Relaxed structures from a DFT study of these cases:
- an In vacancy with added H near the interface of amorphous HfO2 on amorphous In2O3
- an In vacancy near the interface of amorphous HfO2 on amorphous In2O3

They can include metastable forms and reference structures, such as a clean host or a free molecule. Learned potentials proposed many of the starting structures, and made any amorphous part.

A periodic cell (Hf40In51O158, charge +1), relaxed in r2SCAN:
249
Lattice="11 0 0 0 11 0 0 0 26.2338" pbc="T T T"
O 10.899 9.493 0.018
O 9.543 7.132 0.23
Hf 7.739 8.163 0.193
Hf 5.64 5.434 0.308
O 5.868 9.459 0.261
O 0.024 4.598 0.441
In 1.855 5.713 0.538
O 3.958 6.419 0.545
In 9.863 0.245 0.581
O 1.114 0.813 0.571
O 7.76 0.889 0.732
O 2.767 3.676 0.992
O 2.843 9.64 1.117
In 5.777 0.322 1.394
In 0.819 2.912 1.408
In 4.378 8.264 1.411
O 3.833 1.256 1.597
O 6.595 7.197 1.683
O 8.71 9.338 1.659
O 9.969 1.978 1.857
In 10.755 8.321 1.89
In 7.984 2.822 2.023
O 5.642 4.575 2.092
O 1.53 7.224 2.095
In 2.19 0.125 2.439
O 6.156 1.997 2.649
In 4.244 3.043 2.693
O 1.082 4.735 2.918
O 8.31 4.631 3.106
O 0.272 10.158 3.096
O 5.717 10.121 3.237
O 1.449 1.928 3.282
In 7.548 9.057 3.324
In 6.558 5.888 3.434
O 4.316 7.448 3.389
In 10.216 5.313 3.609
O 9.977 7.424 3.694
In 2.425 6.398 3.78
In 10.383 1.35 3.863
O 8.342 1.863 4.054
O 3.571 4.453 4.192
In 6.447 0.862 4.527
O 2.804 10.485 4.46
O 4.441 1.918 4.639
O 7.152 7.505 4.567
O 10.482 3.359 4.731
In 1.622 3.577 4.665
In 4.338 8.96 4.868
In 0.924 9.557 5.046
O 7.972 10.292 4.965
O 2.349 7.988 5.313
In 8.389 3.52 5.419
O 6.481 4.892 5.362
O 1.326 5.553 5.579
O 10.845 0.447 5.673
O 9.3 5.456 5.689
In 9.011 7.491 5.65
In 4.867 3.609 5.815
In 3.305 0.817 6.072
O 6.792 2.315 6.169
O 5.227 10.603 6.197
O 1.972 2.549 6.436
O 10.464 8.835 6.446
In 9.136 10.539 6.619
O 4.736 7.8 6.684
In 6.151 6.211 7.015
In 2.709 6.621 6.999
In 10.815 4.922 7.058
O 4.282 5.09 7.246
O 7.626 7.795 7.214
O 9.722 3.053 7.423
In 0.457 1.585 7.502
O 4.313 2.196 7.508
O 2.053 10.836 7.494
In 6.148 1.248 7.797
In 5.92 9.228 7.817
O 7.607 10.708 8.127
O 1.638 4.962 8.164
O 10.337 0.035 8.324
O 10.152 6.454 8.336
In 3.048 3.539 8.516
In 0.486 9.152 8.513
O 7.29 5.146 8.585
O 1.807 7.589 8.587
In 8.328 7.118 9.139
O 4.999 10.812 9.101
O 1.61 2.088 9.349
In 8.777 3.449 9.332
In 2.841 0.273 9.446
O 6.199 7.88 9.353
O 6.739 2.33 9.507
O 9.696 8.811 9.693
In 0.769 6.046 9.765
In 8.967 10.82 9.921
O 10.53 4.309 9.955
O 4.089 4.039 10.223
In 6.071 4.425 10.156
O 1.552 9.906 10.216
O 9.473 1.743 10.614
In 5.724 0.889 10.768
In 0.476 2.861 11.102
O 3.742 0.994 11.208
O 7.845 4.087 11.246
O 8.01 7.009 11.24
O 3.596 7.332 11.239
In 5.711 7.779 11.326
O 1.653 4.816 11.503
O 0.401 7.232 11.516
O 8.127 9.915 11.603
In 2.048 8.612 11.744
O 5.759 5.73 11.804
In 9.539 8.291 11.827
In 3.64 5.349 11.966
In 8.378 2.439 12.401
O 6.706 1.117 12.474
O 10.193 3.649 12.778
In 7.736 5.584 12.846
O 1.273 2.022 12.893
In 3.318 2.07 12.892
In 0.138 5.531 12.885
O 0.623 9.886 12.904
O 4.408 3.721 13.149
O 5.767 8.756 13.15
In 7.207 10.261 13.435
O 9.501 6.71 13.53
O 3.102 9.081 13.491
O 10.389 9.355 13.47
O 9.217 1.615 14.097
O 7.176 3.616 14.065
O 3.928 6.105 14.175
O 3.706 0.901 14.503
Hf 0.027 2.594 14.538
O 1.043 4.574 14.49
In 2.007 10.511 14.514
O 6.684 6.115 14.586
Hf 4.388 8.113 14.7
Hf 5.36 4.396 14.813
O 1.002 7.209 14.862
O 8.272 9.03 14.901
O 6.84 0.421 15.195
Hf 10.052 8.089 15.195
O 0.524 0.652 15.301
O 1.073 8.556 15.496
Hf 7.917 2.32 15.582
O 9.565 3.7 15.634
Hf 2.402 5.566 15.592
O 3.46 3.888 15.872
O 5.857 8.447 15.974
O 3.558 9.843 16.066
Hf 4.8 0.619 16.181
O 5.829 2.713 16.173
O 9.173 6.569 16.322
O 3.267 7.283 16.34
Hf 7.03 6.958 16.439
O 9.081 0.944 16.638
O 0.785 2.654 16.614
Hf 8.01 10.233 16.594
O 5.593 5.441 16.691
O 9.998 9.44 16.846
Hf 0.079 0.876 17.337
Hf 9.327 4.76 17.296
O 1.745 5.168 17.437
Hf 2.297 8.657 17.412
O 7.953 3.283 17.499
O 6.146 10.764 17.503
O 3.583 1.237 17.603
Hf 2.485 3.187 17.658
O 7.774 8.454 17.76
O 1.412 10.436 17.876
Hf 6.164 4.063 17.979
O 0.651 7.593 18.143
O 7.561 5.693 18.215
O 4.333 3.506 18.536
O 10.567 4.532 18.799
Hf 9.907 8.673 18.794
O 8.425 10.453 18.807
O 1.46 1.73 18.93
O 10.046 1.632 19.054
Hf 6.516 9.717 19.15
O 3.176 9.08 19.175
Hf 2.877 0.223 19.379
Hf 1.177 5.898 19.377
O 5.805 7.88 19.38
O 3.135 6.284 19.627
O 2.075 3.943 19.654
O 9.056 7.23 19.87
O 4.91 10.772 19.919
Hf 0.189 2.994 20.133
O 6.094 4.509 20.067
Hf 7.132 6.436 20.186
O 10.456 9.93 20.247
Hf 8.918 0.657 20.416
Hf 4.048 3.732 20.512
Hf 4.021 7.697 20.529
O 7.177 1.832 20.592
O 0.502 7.463 20.676
O 3.631 1.756 20.769
O 7.147 10.275 21.065
O 0.249 4.96 21.209
O 1.907 10.793 21.19
O 8.399 5.177 21.273
O 9.542 2.551 21.352
Hf 5.593 0.825 21.53
O 5.478 6.68 21.509
Hf 0.825 9.145 21.733
Hf 7.433 3.523 21.822
Hf 9.879 6.568 21.834
O 1.058 2.51 21.996
O 3.166 4.755 22
O 7.8 7.635 21.973
O 2.778 8.112 22.045
O 5.342 2.896 22.137
O 9.312 0.164 22.361
O 10.009 8.561 22.644
O 4.245 10.957 22.729
Hf 2.447 1.097 22.825
Hf 8.046 9.592 22.875
Hf 1.294 4.477 23.032
O 6.457 4.802 23.204
O 0.634 6.49 23.243
Hf 10.218 1.829 23.272
Hf 6.504 6.819 23.367
O 6.779 0.348 23.52
O 8.183 2.796 23.505
Hf 4.435 4.416 23.607
O 6.179 8.85 23.645
O 0.793 0.626 23.801
O 2.987 2.835 23.825
O 1.168 9.065 23.817
O 9.187 6.309 23.877
O 10.737 3.69 24.03
O 4.569 6.452 23.956
Hf 2.641 7.332 23.991
O 2.495 5.251 24.526
Hf 5.041 10.323 24.519
Hf 10.493 7.89 24.669
O 8.61 9.05 24.799
O 3.136 0.427 24.865
O 3.559 8.914 24.902
O 9.358 1.155 25.009
Hf 7.433 1.797 25.091
In 9.424 4.816 25.368
O 6.897 6.582 25.42
O 5.006 3.866 25.488
O 5.5 1.122 25.597
O 1.325 7.427 25.617
Hf 1.822 10.057 25.578
In 3.565 2.228 25.873
O 7.84 3.647 26.2

A periodic cell (Hf40In51O158, charge +2, net moment 1 μB), relaxed in HSE06:
249
Lattice="11 0 0 0 11 0 0 0 26.2338" pbc="T T T"
O 10.882 9.498 0.037
Hf 7.728 8.132 0.236
Hf 5.574 5.495 0.323
O 9.526 7.156 0.284
O 5.806 9.45 0.302
O 0.006 4.558 0.435
O 3.881 6.447 0.55
In 9.852 0.242 0.596
O 1.087 0.838 0.567
In 1.805 5.689 0.577
O 7.758 0.853 0.735
O 2.745 3.667 0.99
O 2.767 9.68 1.108
In 5.763 0.331 1.402
In 0.804 2.892 1.401
In 4.267 8.296 1.388
O 3.824 1.27 1.607
O 6.546 7.123 1.638
O 8.669 9.316 1.706
O 9.96 1.953 1.88
In 10.743 8.328 1.902
In 7.99 2.802 2.008
O 5.613 4.595 2.089
O 1.507 7.219 2.103
In 2.164 0.148 2.443
O 6.156 2.016 2.631
In 4.244 3.063 2.683
O 1.056 4.738 2.912
O 8.322 4.607 3.119
O 0.267 10.157 3.102
O 1.417 1.939 3.286
O 5.715 10.194 3.276
In 6.607 5.887 3.391
O 4.246 7.559 3.374
In 7.526 9.15 3.376
In 10.219 5.325 3.615
O 10.036 7.418 3.726
In 2.409 6.433 3.786
In 10.371 1.39 3.896
O 8.334 1.885 4.051
O 3.539 4.481 4.17
In 6.427 0.921 4.529
O 7.199 7.511 4.502
O 2.772 10.522 4.488
O 4.431 1.969 4.636
In 1.615 3.596 4.649
O 10.473 3.386 4.772
In 4.293 9.014 4.882
In 0.897 9.572 5.035
O 7.938 10.347 5.019
O 6.442 4.942 5.326
O 2.324 8.012 5.339
In 8.346 3.57 5.352
O 1.319 5.568 5.575
In 9.017 7.504 5.634
O 10.823 0.459 5.685
O 9.269 5.469 5.686
In 4.833 3.669 5.793
In 3.295 0.867 6.075
O 6.784 2.378 6.151
O 5.206 10.671 6.216
O 1.948 2.562 6.416
O 10.45 8.859 6.447
In 9.13 10.556 6.644
O 4.744 7.88 6.691
In 10.805 4.919 7.016
In 6.129 6.268 6.954
In 2.67 6.652 7.002
O 4.253 5.167 7.206
O 7.609 7.827 7.172
In 0.455 1.604 7.507
O 4.31 2.28 7.481
O 9.771 3.076 7.493
O 2.053 10.892 7.525
In 6.139 1.308 7.767
In 5.917 9.302 7.815
O 7.607 10.772 8.147
O 1.615 4.982 8.163
O 10.341 0.05 8.341
O 10.129 6.414 8.325
In 3.048 3.591 8.51
In 0.497 9.203 8.503
O 7.241 5.239 8.56
O 1.78 7.617 8.603
In 8.316 7.146 9.081
O 4.977 10.916 9.088
O 1.611 2.142 9.356
In 8.816 3.453 9.361
O 6.304 8.072 9.404
In 2.833 0.342 9.454
O 6.744 2.397 9.465
In 0.729 6.057 9.741
O 9.703 8.807 9.654
In 8.969 10.817 9.936
O 10.506 4.365 10.069
In 6.104 4.467 10.124
O 4.13 4.062 10.194
O 1.564 9.947 10.235
O 9.49 1.746 10.617
In 5.681 1.032 10.73
In 0.49 2.889 11.116
O 3.725 1.051 11.22
O 8.03 6.969 11.207
O 3.699 7.29 11.176
O 7.846 4.061 11.25
In 5.781 7.756 11.325
O 1.685 4.84 11.512
O 0.485 7.278 11.506
In 2.192 8.571 11.578
O 8.351 9.917 11.713
O 5.798 5.718 11.81
In 9.572 8.219 11.753
In 3.681 5.327 11.947
O 6.782 1.047 12.366
In 8.403 2.417 12.404
O 10.195 3.675 12.81
In 7.782 5.553 12.822
O 1.266 2.029 12.89
In 3.298 2.075 12.926
In 0.185 5.534 12.879
O 0.506 10.068 12.976
O 4.409 3.709 13.143
O 5.706 8.806 13.102
O 2.939 9.064 13.435
O 10.569 9.288 13.405
In 7.203 10.236 13.411
O 9.561 6.754 13.49
O 9.253 1.61 14.096
O 7.17 3.522 14.056
O 3.95 6.114 14.163
O 3.754 0.891 14.5
O 1.057 4.578 14.494
Hf 0.037 2.609 14.55
O 6.777 6.011 14.587
In 2.084 10.536 14.619
Hf 4.33 8.137 14.671
Hf 5.392 4.36 14.8
O 1 7.206 14.909
O 8.371 9.069 14.854
O 6.876 0.392 15.174
O 0.549 0.641 15.301
Hf 10.046 8.02 15.274
O 1.068 8.529 15.511
Hf 7.943 2.28 15.579
Hf 2.432 5.547 15.594
O 9.567 3.675 15.658
O 5.87 8.38 15.848
O 3.481 3.866 15.861
O 3.576 9.805 16.021
Hf 4.861 0.657 16.19
O 5.837 2.661 16.175
O 9.156 6.528 16.327
O 3.275 7.279 16.323
Hf 7.003 6.909 16.438
O 9.111 0.905 16.64
O 0.808 2.641 16.611
Hf 8.037 10.196 16.591
O 5.595 5.39 16.677
O 9.986 9.354 16.887
Hf 9.307 4.722 17.322
Hf 0.102 0.877 17.352
O 1.78 5.146 17.436
Hf 2.295 8.625 17.426
O 7.941 3.244 17.502
O 6.164 10.732 17.479
O 3.594 1.201 17.593
Hf 2.503 3.17 17.661
O 7.703 8.43 17.711
O 1.421 10.411 17.859
Hf 6.168 4.036 17.996
O 0.665 7.559 18.133
O 7.548 5.66 18.226
O 4.348 3.459 18.549
O 10.579 4.505 18.786
O 8.445 10.393 18.815
O 1.477 1.711 18.922
Hf 9.951 8.645 18.865
O 10.062 1.604 19.058
Hf 6.526 9.687 19.142
O 3.19 9.079 19.166
Hf 2.894 0.202 19.392
Hf 1.184 5.87 19.375
O 5.799 7.864 19.401
O 2.09 3.924 19.65
O 3.114 6.315 19.615
O 8.995 7.248 19.883
O 4.933 10.755 19.918
Hf 0.201 2.97 20.138
O 6.085 4.487 20.075
Hf 7.108 6.415 20.224
O 10.474 9.939 20.276
Hf 8.928 0.624 20.426
Hf 4.062 3.684 20.527
Hf 4.007 7.7 20.545
O 7.191 1.808 20.612
O 0.431 7.474 20.629
O 3.632 1.716 20.785
O 7.162 10.243 21.062
O 0.255 4.941 21.188
O 1.917 10.756 21.197
O 8.405 5.147 21.266
O 9.566 2.503 21.356
Hf 5.62 0.785 21.548
O 5.45 6.677 21.519
Hf 7.428 3.503 21.839
Hf 9.869 6.548 21.849
Hf 0.821 9.12 21.763
O 1.075 2.486 21.99
O 3.18 4.726 21.986
O 7.788 7.581 22.02
O 2.741 8.096 22.049
O 5.351 2.862 22.138
O 9.305 0.133 22.372
O 9.991 8.529 22.658
O 4.248 10.94 22.737
Hf 2.473 1.089 22.815
Hf 8.035 9.565 22.893
Hf 1.304 4.461 23.012
O 6.437 4.801 23.182
O 0.66 6.482 23.184
Hf 10.229 1.788 23.274
Hf 6.448 6.82 23.392
O 6.772 0.326 23.517
O 8.196 2.778 23.513
Hf 4.421 4.404 23.62
O 6.148 8.85 23.639
O 0.819 0.589 23.798
O 3 2.823 23.821
O 1.13 9.033 23.848
O 9.252 6.256 23.917
O 10.761 3.647 24.012
O 4.536 6.443 23.983
Hf 2.594 7.313 24.016
O 2.485 5.228 24.501
Hf 5.017 10.31 24.54
Hf 10.463 7.864 24.699
O 8.572 9.002 24.81
O 3.147 0.45 24.871
O 3.503 8.928 24.915
O 9.367 1.114 25.005
Hf 7.446 1.76 25.095
In 9.44 4.721 25.334
O 6.88 6.57 25.412
O 5.002 3.883 25.502
O 5.507 1.111 25.604
O 1.262 7.34 25.616
Hf 1.78 10.118 25.551
In 3.583 2.242 25.88
O 7.894 3.572 26.196

A periodic cell (Hf40In51O158, charge +2, net moment 1 μB), relaxed in HSE06:
249
Lattice="11 0 0 0 11 0 0 0 26.2338" pbc="T T T"
O 10.874 9.49 0.026
Hf 7.722 8.11 0.235
O 9.526 7.129 0.265
O 5.796 9.429 0.306
O 0.017 4.558 0.45
Hf 5.622 5.472 0.363
O 3.921 6.425 0.532
In 9.837 0.23 0.623
O 1.064 0.839 0.575
In 1.829 5.679 0.563
O 7.748 0.857 0.751
O 2.74 3.667 0.997
O 2.752 9.697 1.094
In 5.753 0.322 1.416
In 0.798 2.89 1.418
In 4.217 8.286 1.37
O 3.815 1.273 1.618
O 6.6 7.067 1.638
O 8.678 9.308 1.681
O 9.943 1.954 1.904
In 10.763 8.306 1.892
In 7.976 2.812 2.053
O 5.617 4.575 2.134
O 1.55 7.22 2.076
In 2.147 0.148 2.45
O 6.154 1.994 2.658
In 4.242 3.049 2.716
O 1.07 4.748 2.94
O 8.324 4.624 3.12
O 0.261 10.135 3.081
O 1.41 1.945 3.293
In 7.513 9.151 3.339
O 5.701 10.183 3.26
In 6.605 5.872 3.443
O 4.247 7.548 3.353
In 10.216 5.303 3.635
O 10.08 7.403 3.727
In 2.407 6.421 3.79
In 10.357 1.414 3.918
O 8.32 1.926 4.111
O 3.553 4.473 4.198
O 7.216 7.527 4.479
O 2.745 10.521 4.484
In 6.418 0.907 4.565
O 4.43 1.966 4.665
In 1.627 3.594 4.676
O 10.485 3.392 4.789
In 4.286 9.005 4.861
In 0.878 9.55 5.018
O 7.958 10.358 4.956
O 2.314 8.007 5.323
O 6.468 4.952 5.407
In 8.358 3.561 5.461
O 1.342 5.565 5.607
In 9.014 7.498 5.609
O 10.825 0.448 5.678
O 9.295 5.469 5.715
In 4.86 3.657 5.824
In 3.29 0.837 6.087
O 6.767 2.354 6.218
O 5.172 10.614 6.157
O 1.945 2.541 6.436
O 10.445 8.851 6.453
In 9.12 10.545 6.605
O 4.715 7.826 6.658
In 10.825 4.934 7.047
In 2.692 6.678 7.015
In 6.108 6.241 7.111
O 7.644 7.784 7.167
O 4.255 5.126 7.256
In 0.452 1.58 7.517
O 4.292 2.238 7.515
O 9.766 3.076 7.476
O 2.023 10.875 7.557
In 5.891 9.247 7.794
In 6.115 1.297 7.854
O 7.56 10.718 8.041
O 1.641 4.999 8.173
O 10.283 0.056 8.335
O 10.152 6.425 8.391
In 3.061 3.59 8.523
In 0.49 9.248 8.525
O 7.312 5.09 8.618
O 1.779 7.652 8.631
O 4.95 10.804 9.022
In 8.314 7.104 9.08
O 6.153 7.725 9.209
O 1.648 2.123 9.376
In 8.812 3.438 9.359
In 2.881 0.336 9.465
O 6.77 2.251 9.6
O 9.673 8.86 9.731
In 0.771 6.04 9.759
In 8.831 10.807 9.886
O 10.552 4.306 10.022
O 4.115 4.068 10.223
In 6.108 4.351 10.19
O 1.515 10.019 10.291
O 9.466 1.692 10.637
In 5.866 0.603 10.829
O 7.224 9.975 11.039
In 0.513 2.852 11.101
O 3.87 0.886 11.239
O 8.036 7.079 11.211
O 3.782 7.37 11.197
O 7.895 4.095 11.281
In 5.883 7.868 11.255
O 1.717 4.888 11.505
O 0.548 7.301 11.516
In 2.243 8.601 11.521
In 9.676 8.184 11.747
O 5.835 5.77 11.763
In 3.73 5.391 11.937
In 8.384 2.42 12.395
O 6.77 1.12 12.585
In 3.417 2.053 12.832
O 10.243 3.695 12.768
In 7.759 5.611 12.81
O 9.405 9.955 12.78
O 1.349 2.014 12.865
In 0.231 5.561 12.874
O 4.427 3.743 13.141
O 5.716 8.79 13.167
O 2.865 9.093 13.418
In 7.272 10.208 13.388
O 9.588 6.769 13.455
O 10.466 9.554 13.691
O 9.287 1.679 14.097
O 7.228 3.622 14.108
O 3.934 6.132 14.158
O 3.751 0.939 14.511
Hf 0.037 2.684 14.457
O 1.066 4.585 14.484
O 6.738 6.107 14.545
In 2.141 10.553 14.605
Hf 4.348 8.143 14.659
Hf 5.407 4.407 14.792
O 0.994 7.209 14.923
O 8.179 8.892 15.04
O 6.914 0.392 15.213
Hf 10.045 8.106 15.205
O 0.543 0.649 15.264
O 1.077 8.544 15.497
Hf 7.962 2.308 15.574
Hf 2.428 5.553 15.602
O 9.672 3.67 15.716
O 3.509 3.895 15.881
O 5.748 8.358 15.985
O 3.558 9.812 16.003
Hf 4.897 0.691 16.182
O 5.845 2.665 16.166
O 9.197 6.558 16.315
O 3.249 7.261 16.341
O 0.963 2.356 16.425
Hf 7.052 6.988 16.395
O 9.117 0.939 16.639
O 5.644 5.418 16.646
Hf 8.023 10.23 16.63
O 10.029 9.483 16.887
Hf 9.317 4.779 17.321
Hf 0.03 0.794 17.448
O 1.702 5.056 17.404
Hf 2.29 8.614 17.425
O 7.948 3.289 17.471
O 6.143 10.733 17.502
O 3.631 1.202 17.615
Hf 2.557 3.147 17.661
O 7.765 8.451 17.768
O 1.44 10.418 17.86
Hf 6.181 4.074 17.976
O 0.647 7.557 18.126
O 7.553 5.699 18.216
O 4.353 3.487 18.535
O 10.574 4.475 18.785
Hf 9.909 8.637 18.827
O 8.423 10.447 18.823
O 1.453 1.726 18.886
O 10.056 1.596 19.078
O 3.192 9.089 19.162
Hf 6.516 9.702 19.167
Hf 2.903 0.201 19.397
Hf 1.171 5.86 19.373
O 5.803 7.878 19.408
O 2.104 3.917 19.646
O 3.098 6.327 19.56
O 9.016 7.226 19.891
O 4.925 10.75 19.952
O 6.093 4.49 20.06
Hf 0.208 2.971 20.157
Hf 7.114 6.418 20.214
O 10.464 9.919 20.238
Hf 8.908 0.63 20.462
Hf 4.071 3.691 20.531
Hf 4.001 7.69 20.528
O 7.186 1.816 20.633
O 0.453 7.449 20.637
O 3.629 1.727 20.776
O 7.169 10.258 21.076
O 0.258 4.928 21.181
O 1.898 10.771 21.19
O 8.401 5.147 21.271
O 9.568 2.497 21.369
O 5.442 6.662 21.496
Hf 5.619 0.792 21.577
Hf 0.816 9.113 21.742
Hf 7.422 3.513 21.858
Hf 9.871 6.542 21.85
O 1.074 2.487 22
O 3.178 4.727 21.981
O 7.778 7.588 22.015
O 2.743 8.107 22.03
O 5.344 2.869 22.143
O 9.317 0.122 22.388
O 9.991 8.522 22.643
O 4.234 10.948 22.748
Hf 2.465 1.093 22.829
Hf 8.034 9.559 22.905
Hf 1.305 4.458 23.024
O 6.426 4.807 23.186
O 0.669 6.477 23.175
Hf 10.219 1.795 23.302
Hf 6.424 6.829 23.379
O 6.762 0.335 23.522
O 8.19 2.776 23.525
Hf 4.412 4.414 23.633
O 6.14 8.858 23.635
O 0.816 0.602 23.824
O 2.991 2.832 23.824
O 1.125 9.041 23.831
O 9.264 6.253 23.912
O 4.511 6.462 23.934
O 10.755 3.655 24.023
Hf 2.586 7.324 24.002
O 2.488 5.23 24.507
Hf 5.01 10.31 24.554
Hf 10.464 7.864 24.693
O 8.572 8.991 24.807
O 3.144 0.463 24.881
O 3.49 8.935 24.912
O 9.357 1.119 25.027
Hf 7.439 1.776 25.124
In 9.441 4.75 25.369
O 6.865 6.567 25.392
O 5.01 3.884 25.506
Hf 1.761 10.135 25.543
O 5.504 1.107 25.618
O 1.261 7.335 25.607
In 3.586 2.249 25.895
O 7.88 3.594 26.219

A periodic cell (Hf40In51O158, charge +1), relaxed in HSE06:
249
Lattice="11 0 0 0 11 0 0 0 26.2338" pbc="T T T"
O 10.881 9.499 0.03
Hf 7.729 8.121 0.227
O 9.535 7.138 0.265
O 5.809 9.436 0.307
O 0.024 4.565 0.449
Hf 5.635 5.475 0.362
In 1.841 5.683 0.538
O 3.935 6.428 0.536
In 9.847 0.24 0.616
O 1.072 0.842 0.581
O 7.756 0.867 0.749
O 2.746 3.669 1.002
O 2.76 9.688 1.103
In 5.759 0.328 1.411
In 0.802 2.9 1.429
In 4.24 8.289 1.37
O 3.818 1.273 1.618
O 6.608 7.076 1.643
O 8.684 9.313 1.68
O 9.949 1.958 1.907
In 10.764 8.301 1.889
In 7.98 2.814 2.05
O 5.62 4.58 2.137
O 1.541 7.198 2.076
In 2.15 0.144 2.451
O 6.156 1.998 2.657
In 4.243 3.051 2.715
O 1.065 4.727 2.947
O 8.323 4.624 3.122
O 0.267 10.124 3.084
O 1.41 1.935 3.301
In 7.518 9.146 3.335
O 5.706 10.181 3.251
In 6.604 5.873 3.45
O 4.25 7.544 3.351
In 10.217 5.295 3.643
O 10.072 7.395 3.724
In 2.409 6.41 3.785
In 10.355 1.405 3.922
O 8.319 1.923 4.106
O 3.549 4.473 4.2
O 7.213 7.528 4.483
O 2.748 10.512 4.484
In 6.418 0.901 4.56
O 4.426 1.967 4.661
In 1.625 3.583 4.685
O 10.481 3.38 4.795
In 4.287 8.996 4.862
O 7.965 10.355 4.949
In 0.881 9.543 5.024
O 2.313 7.993 5.317
O 6.468 4.952 5.416
In 8.357 3.551 5.469
O 1.332 5.553 5.609
In 9.011 7.485 5.611
O 10.818 0.433 5.68
O 9.297 5.457 5.72
In 4.861 3.655 5.826
In 3.29 0.831 6.086
O 5.176 10.613 6.145
O 6.764 2.345 6.211
O 1.935 2.521 6.438
O 10.446 8.833 6.452
In 9.116 10.524 6.611
O 4.715 7.824 6.651
In 2.684 6.66 7.011
In 10.82 4.91 7.059
In 6.099 6.237 7.141
O 7.654 7.774 7.174
O 4.247 5.121 7.256
In 0.448 1.553 7.528
O 4.294 2.237 7.504
O 9.757 3.051 7.474
O 2.021 10.857 7.547
In 6.112 1.281 7.844
In 5.89 9.233 7.8
O 7.553 10.7 8.036
O 1.641 4.971 8.171
O 10.276 0.024 8.342
O 10.157 6.395 8.406
In 3.061 3.567 8.536
In 0.477 9.212 8.534
O 7.316 5.069 8.618
O 1.772 7.623 8.623
O 4.935 10.791 8.998
In 8.315 7.075 9.085
O 6.125 7.673 9.181
O 1.646 2.094 9.376
In 8.814 3.394 9.372
In 2.874 0.305 9.463
O 6.763 2.242 9.583
O 9.674 8.824 9.741
In 0.779 5.998 9.772
In 8.822 10.76 9.91
O 10.564 4.255 10.019
O 4.119 4.064 10.222
In 6.113 4.337 10.196
O 1.512 9.988 10.286
O 9.455 1.649 10.633
In 5.862 0.596 10.813
O 7.155 9.935 10.979
In 0.524 2.81 11.128
O 3.873 0.902 11.213
O 8.019 7.062 11.203
O 3.771 7.37 11.195
In 5.879 7.867 11.241
O 7.9 4.064 11.286
O 1.723 4.849 11.506
O 0.558 7.25 11.52
In 2.221 8.586 11.552
O 5.831 5.764 11.752
In 9.685 8.122 11.761
In 3.727 5.393 11.946
In 8.415 2.396 12.417
O 6.791 1.095 12.559
O 9.31 9.938 12.701
In 3.437 2.051 12.828
O 10.281 3.607 12.774
In 7.739 5.58 12.818
O 1.378 1.966 12.883
In 0.223 5.487 12.89
O 4.427 3.753 13.144
O 5.688 8.788 13.153
O 9.563 6.68 13.436
O 2.84 9.136 13.422
In 7.238 10.194 13.399
O 10.405 9.438 13.547
O 9.282 1.656 14.126
O 7.205 3.608 14.097
O 3.915 6.153 14.149
O 3.793 0.937 14.493
Hf 0.08 2.602 14.539
O 1.087 4.55 14.496
O 6.72 6.096 14.55
In 2.089 10.611 14.591
Hf 4.313 8.175 14.661
Hf 5.398 4.403 14.807
O 0.967 7.182 14.909
O 8.158 8.892 15.018
O 6.91 0.395 15.213
Hf 10.019 8.093 15.182
O 0.544 0.64 15.274
O 1.045 8.524 15.467
Hf 7.968 2.311 15.577
Hf 2.425 5.57 15.597
O 9.626 3.688 15.671
O 3.506 3.912 15.887
O 5.734 8.367 15.968
O 3.532 9.84 15.995
Hf 4.886 0.701 16.182
O 5.846 2.679 16.177
O 9.175 6.552 16.297
O 3.233 7.298 16.323
Hf 7.035 6.994 16.392
O 0.857 2.626 16.597
Hf 8.033 10.236 16.619
O 9.126 0.942 16.656
O 5.636 5.428 16.66
O 9.99 9.405 16.849
Hf 9.328 4.773 17.301
Hf 0.104 0.903 17.357
O 1.766 5.159 17.44
Hf 2.267 8.658 17.398
O 7.957 3.293 17.485
O 6.148 10.748 17.501
O 3.613 1.223 17.601
Hf 2.522 3.196 17.666
O 7.736 8.46 17.766
O 1.418 10.45 17.865
Hf 6.185 4.079 17.983
O 0.649 7.592 18.149
O 7.559 5.707 18.216
O 4.363 3.495 18.551
O 10.582 4.523 18.791
Hf 9.906 8.666 18.813
O 8.434 10.445 18.818
O 1.486 1.739 18.929
O 10.076 1.616 19.073
O 3.181 9.093 19.144
Hf 6.52 9.713 19.158
Hf 2.895 0.222 19.383
Hf 1.183 5.893 19.377
O 5.804 7.891 19.409
O 3.121 6.317 19.623
O 2.097 3.945 19.658
O 9.029 7.247 19.888
O 4.921 10.758 19.947
Hf 0.208 2.992 20.143
O 6.106 4.506 20.071
Hf 7.125 6.435 20.203
O 10.46 9.928 20.255
Hf 8.934 0.644 20.438
Hf 4.072 3.715 20.528
Hf 4.009 7.72 20.528
O 7.195 1.827 20.625
O 0.471 7.463 20.664
O 3.643 1.743 20.783
O 7.168 10.27 21.073
O 0.255 4.947 21.201
O 1.911 10.784 21.195
O 8.405 5.169 21.275
O 9.569 2.521 21.368
O 5.455 6.684 21.5
Hf 5.618 0.81 21.556
Hf 0.818 9.136 21.743
Hf 7.431 3.525 21.847
Hf 9.879 6.559 21.847
O 1.075 2.502 22.002
O 3.178 4.734 22.001
O 7.79 7.608 22.014
O 2.757 8.13 22.042
O 5.355 2.886 22.144
O 9.322 0.143 22.38
O 9.998 8.54 22.654
Hf 2.47 1.106 22.823
O 4.25 10.968 22.751
Hf 8.042 9.577 22.897
Hf 1.306 4.471 23.023
O 6.436 4.818 23.192
O 0.672 6.492 23.196
Hf 10.227 1.81 23.29
Hf 6.435 6.839 23.37
O 6.777 0.345 23.534
O 8.194 2.792 23.525
Hf 4.423 4.42 23.633
O 6.15 8.869 23.639
O 0.82 0.614 23.817
O 3.002 2.837 23.834
O 1.135 9.055 23.834
O 9.266 6.266 23.913
O 4.52 6.468 23.937
O 10.761 3.665 24.029
Hf 2.598 7.335 23.998
O 2.49 5.241 24.52
Hf 5.02 10.323 24.547
Hf 10.474 7.874 24.691
O 8.58 9.005 24.808
O 3.147 0.463 24.884
O 3.506 8.941 24.915
O 9.367 1.133 25.025
Hf 7.447 1.78 25.114
In 9.445 4.757 25.364
O 6.87 6.579 25.394
O 5.014 3.891 25.511
Hf 1.773 10.13 25.547
O 5.508 1.117 25.62
O 1.278 7.365 25.612
In 3.587 2.253 25.893
O 7.881 3.607 26.222
